Computed values

According to rev-vdW-DF2, an ordered monolayer of the thiol C12H23F3S (R-SH → RS* + ½ H2, R = 12,12,12-trifluorododecyl) on bare Ir(111) (3.93 molecules per nm², 1 per cell) (remark: not checked against measurements) has a surface work function prior to functionalisation of 5.78 eV.
At the PBEsol + Kubo-Greenwood level, randomly placed Zn atoms on Si sites in TiSi2 (space group Fddd) (6.2 per 100 lattice sites, or 9% of the Si sites, atoms at rest, averaged over directions) shows a residual resistivity ρ$_0$ of 37.0 μΩ-cm and a residual resistivity per unit defect concentration of 6.0 μΩ cm per % of sites.
According to ωB97M-V/C-PCM//B3LYP-D4, H$_3$PO$_4$ attack on a Si(OSiH$_3$)(OH)$_2$-OSiH$_3$ cluster representing SiO$_2$ with Si–O bond rupture in aqueous medium (1 further explicit water, etchant at 1 mol/L, an alternative to the lowest path found, associative path) (remark: this method missed its lab check; a structure keeps a stray imaginary mode) has a Δ‡G at 25 °C (greatest increase from the reactants or any preceding local minimum) of 88.2 kJ/mol.
At the rev-vdW-DF2 with HSE06 band edges level, the Er$_{Al}$ defect in ordered Ga$_{0.75}$Al$_{0.25}$P (space group P$\bar{4}$3m) (an ordered alloy, with the pure elements as reservoirs) (remark: the guest's 4f shell is frozen; not checked against measurements) shows a defect formation energy at mid-gap of 0.58 eV and a stable charge state q at midgap E$_F$ of 0.00 e.
At the r2SCAN ΔSCF level, N on P's site next to Si on In's site in zinc-blende InP (space group F-43m) (charge +1, atom: N with 1 Si at 1.79 Å and 3 In at 2.39 Å, part of the defect) (remark: such values missed their lab check; one k-point can split like atoms by about 0.3 eV) shows a N 1s BE shift referenced to the nitrogen-on-phosphorus defect with charge 0 of 0.71 eV, an initial-state N 1s binding-energy shift with respect to the N_P defect with charge 0 of 0.54 eV and a N 1s XPS shift due to final-state effects (referenced to nitrogen substituting for phosphorus in the 0 charge state) of 0.17 eV.
At the r²SCAN level, P substituting for B at the B core of a 90° Shockley partial in BAs (boron monoarsenide) (space group F$\bar{4}$3m) (Burgers vector 1/6⟨112⟩, line along ⟨110⟩, glide plane (111), core structure: glide set, with the double-period reconstruction, one defect per 13.5 Å of line) (remark: this method missed its lab check in Si; the clean dislocation would itself be charged; includes the potential of a charged line, which depends on the cell) shows a binding energy to the dislocation in charge state +2 (positive = attractive) of 2.39 eV.
According to LAK on r2SCAN geometries, an In atom (bonded to 5 O; 3.19 Å from the defect) at interstitial H (charge +1; as a hydroxyl; nearest metals Ga at 2.5 Å, In at 2.6 Å, Ga at 2.7 Å, Ga at 2.8 Å and In at 3.2 Å) in indium gallium oxide (amorphous, 1 In per 2 Ga) (remark: such values missed their lab check, which had only other elements; a learned potential made the glass) has a C_Q (e²qQ/h) of ¹¹⁵In of 208 MHz.
At the DD-PBE0 on HSE06 geometries level, In on Si's site next to interstitial Co in diamond cubic Si (space group Fd-3m) (charge 0, spin 1, about C3v symmetry, nucleus: Si with 4 Si at 2.36 to 2.39 Å and 1 Co at 2.73 Å, 2.73 Å from the atom with the most spin, mean of 3 alike) shows a site spin magnetisation (Voronoi-cell integration) of -0.005 electrons.
At the r2SCAN+rVV10 level, the clean W(110) surface after uptake of 3.5 I atoms/nm² (0.85 nm² cell) shows a number of back bonds broken in the simulation cell of 0.
At the r2SCAN+rVV10 level, the reaction Al-N-H* + AlCl3 → Al-N-AlCl2* + HCl (next cycle's ligand exchange; following N-H* + AlMe3 → N-AlMe2* + CH4 and then N-AlMe2* + NH3 → N-AlMe(NH2)* + CH4 and then N-AlMe(NH2)* + NH3 → N-Al(NH2)2* + CH4; the grafted Al is bonded to one N and two NH2 of the surface) on β-Si3N4(0001) with 6.0 NH2 and 6.0 NH per nm² (1.50 nm² cell) shows a vacuum-aligned highest occupied eigenvalue of the initial slab of -4.43 eV, an energy of the slab's lowest unoccupied state relative to the vacuum level before reaction of -0.80 eV, a highest occupied level of the slab relative to the vacuum level after the reaction and removal of any gaseous product of -5.57 eV and a post-reaction slab LUMO (vs. vacuum, any volatile product removed) of -1.68 eV.
According to RPBE//rev-vdW-DF2, Al(C$_2$H$_5$)$_3$ adsorbed on an aluminum-terminated RuAl(100) slab precovered with 11.2 fluorine atoms per nm² (1.07 nm² cell) (remark: the same calculation in rev-vdW-DF2 missed its lab check on clean surfaces; the layer rearranges into a higher form than its reference, and a lower one may exist; it may split as it lands) has an adsorption energy, with more negative values meaning stronger binding of -0.15 eV.
According to HSE06 at r2SCAN's lattice, the S$_{O}$ defect in bixbyite indium sesquioxide (charge 0, C1 symmetry, local vibrational mode: the only one, mainly a stretch of In-S, in a phonon gap) (remark: its lab check passed, but had no case like this; may lie within the host's longitudinal optical band) has a harmonic wavenumber of 272 1/cm.
At the HSE06 level, Ca$_{Ga}$–V$_{O}$ in monoclinic gallia (charge +2, spin 1/2, on the Ga site with 4 O at a mean 1.84 Å and the O site with 3 Ga at a mean 1.91 Å, about C1 symmetry, nucleus: Ga with 4 O at 1.83 to 1.86 Å, 3.36 Å from the atom with the most spin) (remark: the isotropic part lacks core polarization) shows a Fermi contact term for ⁶⁹Ga of -14.4 MHz and an anisotropic part (A∥ − a$_{iso}$)/2 of the ⁶⁹Ga hyperfine interaction of 0.51 MHz.
At the r²SCAN level, the antipolar Pbca phase of HfO$_2$ with La and Ta substituted on 6.25% and 6.25% of the cation sites, respectively (clamped to the polar phase's (001) plane at 0% biaxial strain, in its own lowest orientation, one quasi-random Hf28La2Ta2O64 cell) (remark: not checked against measurements) shows a shortest axis of the pseudocubic unit cell of 5.046 angstrom, a median of the three pseudocubic lattice parameters of 5.070 angstrom and a longest edge of the pseudocubic cell of 5.274 angstrom.
According to LDA on r2SCAN+rVV10 geometries, a short-circuited Al(111)/wurtzite Al$_{0.67}$Sc$_{0.33}$N(0001)/Al(111) capacitor (8 cation planes thick, ordered alloy with zigzag chains of the rarer cation, fcc Al strained to fit the film, abrupt single-domain model, polarized from bottom to top, with one N vacancy in the layer of cation plane 4 from the bottom, one per 55 Å², neutral cell) (remark: not checked against measurements; an electrode reconstructed) has an uncorrected vacancy formation energy referenced to N$_2$ at 0 K of 4.84 eV.
According to ωB97X-D3(BJ), the gas-phase abstraction Ru(C6H6)(chd) + Br → Ru(cyclo[CH2CHCHCHCHCH])(C6H6) + HBr (chd: 1,3-cyclohexadiene) has a distance between the C and H atoms of the reacting bond in the first reactant of 1.10 angstrom, a Mayer bond order (MBO) of the reactive C–H bond in the first reactant of 0.94, a first reactant's Hirshfeld charge on ruthenium of 0.32 e and a first-reactant Hirshfeld net charge on the reacting C of -0.08 e.
According to optB88-vdW on rev-vdW-DF2 geometries, an ordered monolayer of the alcohol C10H5F17O (R-OH → RO* + ½ H2, R = 1H,1H,2H,2H-perfluorodecyl) on bare (0001)-oriented cobalt surface (3.17 molecules per nm², 1 per cell) (remark: not checked against measurements; noisy by about 0.05 eV) has a surface work function prior to functionalisation of 5.24 eV.
At the r²SCAN level, Be$_{Al}$–Ti$_{Al}$ in 2H-aluminium nitride (charge 0, atom: Ti with 4 N at 1.88 to 1.97 Å, part of the defect) shows a ground-state partial charge on titanium from Bader analysis of 2.00 e.
According to RPBE, the Zn_6 cluster on Mo(110) with a 1/2 ML (2×1) O overlayer in threefold hollows (unreacted with the surface) (remark: the same calculation in r2SCAN+rVV10 missed its lab check; a larger cell may hold a lower, longer shape; the flat form isn't level) has a relative energy of the upright or heaped isomer with respect to the flat-lying isomer of 0.11 eV.
At the rev-vdW-DF2 level, the band of the antisymmetric deformation of CH3 bonded to O (6 modes per cell) at the reacting site after the step O-H* + Si(nPr)(OMe)3 → O-Si(OMe)3* + C3H8 on (101)-oriented alpha-cristobalite SiO$_2$ with 4.9 Q3 Si-OH surface sites per nm² (1.6 nm² cell) (remark: not checked against measurements; the product may have lower forms) shows an IR intensity per cell with the field normal to the surface of 12 km/mol.
According to LDA on r2SCAN+rVV10 geometries, an unsupported (110) nanosheet of 10 cation layers taken from cubic rock-salt ZnO (Fm-3m) (2×2 cell, with 3 H2O taken up on each face per 51 Å² cell) (remark: the same calculation in r2SCAN+rVV10 missed its lab check) has a surface energy σ (mean of both faces, relative to the crystal and free H2O at 0 K) of -0.23 J m⁻² and a total-energy change on adsorption per H$_2$O added to the pristine slab (negative if stabilizing) of -2.193 eV.
At the HSE06 ΔSCF level, an O atom (bonded to 1 Si at 1.66 Å and 2 Hf at 2.11 to 2.28 Å; 4.7 Å from the defect's centre; 0.4 Å into the amorphous SiO2 from the SiO2/HfO2 interface nearest the channel's upper face) at an O vacancy (charge 0; 0.5 Å into the amorphous SiO2 from the SiO2/HfO2 interface nearest the channel's upper face) in a stack of HfO$_2$/SiO$_2$ gate stack on Si(001) (remark: atoms' shifts narrowly missed their lab check; one small model of the interface; a final state kept from drawing electrons into an empty level) shows an O 1s binding energy shift with respect to the same atom without the defect of 1.22 eV.
According to LAK on r2SCAN geometries, a Ga atom (bonded to 4 O; to 5 O without the defect; 3.23 Å from the defect) at interstitial H (charge -1; as H on metal; nearest metals Ga at 1.7 Å, Zn at 1.9 Å, Ga at 2.5 Å, Ga at 2.6 Å and Ga at 3.2 Å) in a-InGaZnO (In:Ga:Zn = 1:4:1) (remark: such values missed their lab check; a learned potential made the glass; usually not the lowest form at this charge) has a C_Q(⁷¹Ga) of 15.5 MHz.
According to r²SCAN, an In atom (neighbours O at 2.07, 2.09, 2.21, 2.22, 2.26 and 2.47 Å; nearest metal Ga at 2.95 Å; 3.39 Å from the defect) at an O vacancy (charge +2; the missing O was bonded to 1 In and 2 Ga; nearest metals Ga at 1.8 Å, Ga at 2.3 Å, In at 2.5 Å, In at 3.1 Å and In at 3.4 Å) in indium gallium oxide (amorphous, 1 In per 1 Ga) (remark: not checked against measurements; a learned potential made the glass; without the cell's charged background, about 0.2 eV higher per unit of positive charge; with the core hole its sign may differ) has an In 1s BE shift (initial state only) vs. mean In BE of the defect-free film of 0.01 eV and an In 1s binding energy shift without final-state effects, relative to the same atom in the absence of the defect of -0.33 eV.